We ran DFT (PBEsol) on Li4ZrS4 [I-42m] and found that its bulk modulus K is 27 GPa.